Calculated properties

Li2NbVS4 in #187; RPA@r2SCAN (remark: doubtful: it includes the strain energy of another functional's geometry); enthalpy of formation -1.5 eV atom⁻¹